Q: What does PBEsol give for Ti2Pd3 (C2/m)?
A: The density of states within about 0.4 eV of the Fermi level is 0.919 states/eV per atom.

Q: What does r²SCAN give for Va_Ti^{0} (next to 2 Al and 10 Ti) in Ti7Al intermetallic (Fm-3m) (32-atom simulation cell)?
A: The density of states within about 0.4 eV of the Fermi level is 1.364 states/eV per atom.